Formula  Space group  System  Method  Remark  Formation energy [eV]
BeZn6S4Te3  Cm  neutral Be interstitial, 28-atom cell, from the pure elements  r²SCAN+D3(BJ)  -  2.78
orthorhombic silver copper tin antimonide Ag11CuSn3Sb  Pmm2, orthorhombic  neutral Ag interstitial, vs. pure elements, 32 atoms/cell  SevenNet-l3i5 (machine-learned potential)  -  1.07
tetragonal FrLiPo  P4/nmm, tetragonal  neutral Cu at an interstitial site, vs. pure elements, 24 atoms/cell  DFT (r2SCAN)  -  3.37
orthorhombic AgNCO  Cmcm, orthorhombic  neutral Ag interstitial, vs. pure elements, 32 atoms/cell  rev-vdW-DF2  doubtful: it includes the strain energy of another functional's geometry  1.97
monoclinic Sn2Ge2SSe7  Pm, monoclinic  neutral H at an interstitial site, vs. pure elements, 24 atoms/cell  r²SCAN+rVV10  doubtful: it includes the strain energy of another functional's geometry  0.14
monoclinic Ga5Al3As4Sb4  Cm, monoclinic  neutral As-on-Sb antisite defect (site 3 of 4), vs. pure elements, 32 atoms/cell  SG4  doubtful: it includes the strain energy of another functional's geometry  -0.51
Hf2TaS2Se4  P3m1  neutral Ta-on-Hf antisite (next to 3 S and 3 Se), 36-atom cell, from the pure elements  rVV10  -  1.86
KH  Fm-3m  neutral Cu interstitial, 32-atom cell, H-rich  DFT (PBEsol)  -  1.92